First-principles data

| Compound | Space group | Functional | DOS within ~0.4 eV of E_F [states/eV per atom] | Maximum zone-centre vibrational frequency of the computational cell [cm⁻¹] |
|---|---|---|---|---|
| Pd3Pt5B4 (palladium platinum boride) | Cm | DFT-HSE06 | 0.207 | 701.0 |